DFT results

Crystal; Symmetry; Functional; Result; lab value
TmGaSi; P-6m2; DFT-r2SCAN; "density 7.88 g/cm³; energy above competing phases 21 meV/atom; states at Fermi level 0.19 per eV per atom"; -
ThSiO4; P21/c; DFT-r2SCAN; "density 7.21 g/cm³; energy above competing phases 13 meV/atom; cohesive energy 7.28 eV/atom"; density = 7.1 g/cm³ (huttonite (monazite group), natural mineral)
Co7ZnB4; Amm2; DFT-r2SCAN; "density 8.22 g/cm³; energy above competing phases 74 meV/atom; cohesive energy 5.07 eV/atom; states at Fermi level 0.50 per eV per atom"; -
Cd2Se7O16; P1; DFT-r2SCAN; "density 4.25 g/cm³; energy above competing phases 58 meV/atom; cohesive energy 3.43 eV/atom"; -
Cs₃NaPd₂C₄; Cm; DFT-r2SCAN; "density 4.17 g/cm³; energy above competing phases 93 meV/atom; cohesive energy 4.17 eV/atom"; -
tungsten trioxide (WO₃); Pbcm; DFT-HSE06; density 6.94 g/cm³; WO3 (P21/c): density = 7.16 g/cm³ (specific gravity)
NiAlSi; P4₂/mmc; DFT-r2SCAN; "density 4.58 g/cm³; energy above competing phases 28 meV/atom; cohesive energy 4.80 eV/atom; states at Fermi level 0.25 per eV per atom"; -
Tl₂Ca₂O₅; C2/m; DFT-r2SCAN; "density 7.40 g/cm³; energy above competing phases 13 meV/atom; cohesive energy 4.36 eV/atom"; -
CuZnVO₄; R3; r2SCAN+U; "density 4.31 g/cm³; energy above competing phases 21 meV/atom"; -
Be4HfN4; P-3m1; r2SCANh; "density 5.89 g/cm³; energy above competing phases 251 meV/atom"; -
Na₂MgSn; P6₃/mmc; DFT-r2SCAN; "density 2.85 g/cm³; energy above competing phases -39 meV/atom; cohesive energy 2.07 eV/atom"; -
Ge₅AsTe₄; I4/mmm; r2SCAN+rVV10; "density 6.36 g/cm³; energy above competing phases 113 meV/atom; cohesive energy 3.29 eV/atom; states at Fermi level 0.41 per eV per atom"; -
vanadium(II) fluoride (VF₂); Pmn2₁; r2SCAN+U; "density 3.86 g/cm³; energy above competing phases 28 meV/atom"; VF2 (P42/mnm): density = 3.96 g/cm³ (293 K)
FePd₉O₁₀; P2/m; r2SCAN+U; "density 7.80 g/cm³; energy above competing phases 44 meV/atom; states at Fermi level 0.16 per eV per atom"; -
Mo₃FeNi₂C; Fd-3m; DFT-r2SCAN; "density 9.25 g/cm³; energy above competing phases 54 meV/atom; cohesive energy 5.55 eV/atom; states at Fermi level 0.84 per eV per atom"; -
ordered Ta₁.₅Nb₁.₅Ga; R32; DFT-r2SCAN; "density 11.60 g/cm³; energy above competing phases 105 meV/atom; cohesive energy 6.29 eV/atom; states at Fermi level 1.43 per eV per atom"; -